Simulation summary

monoclinic Sr6AsN2I3 (C2/m) / r2SCAN+rVV10 / electron effective mass 0.56 m₀
tetragonal LiAg2VS4 (I-42m) / DFT-r2SCAN / electron effective mass 0.68 m₀
orthorhombic Cs2Ag2ZrS4 (C222) / r2SCAN+rVV10 / electron effective mass 0.61 m₀
orthorhombic K5MnH8 (Cmmm) / DFT-r2SCAN / electron effective mass 2.80 m₀
monoclinic Ba2AcMoO6 (P21/c) / r2SCAN+U / electron effective mass 1.00 m₀
trigonal CsKTeF6 (P3) / DFT-r2SCAN / electron effective mass 1.50 m₀
monoclinic ammonium carbamodithioate (Cc) / r2SCAN+rVV10 / electron effective mass 2.00 m₀
tetragonal AgCuF4 (I4/mcm) / DFT-r2SCAN / electron effective mass 1.90 m₀
orthorhombic LiYHfS4 (Imma) / DFT-r2SCAN / electron effective mass 0.53 m₀
tetragonal K4TlCl5 (I4/m) / r2SCAN+rVV10 / electron effective mass 0.69 m₀
trigonal PbVSbO6 (P312) / DFT-r2SCAN / electron effective mass 1.40 m₀
Mn2PdCl8 (C2/m) / r2SCAN+U+rVV10 / electron effective mass 16.00 m₀
Rb3KS2 (P-4m2) / r2SCAN+rVV10 / electron effective mass 0.37 m₀
orthorhombic K2Nd(NO3)5·2H2O (Fdd2) / DFT-r2SCAN / electron effective mass 20.00 m₀
orthorhombic SrFe3(PO4)3 (Imma) / r2SCAN+U / electron effective mass 32.00 m₀
Rb3CaV2F9 (P-3m1) / r2SCAN+U / electron effective mass 0.50 m₀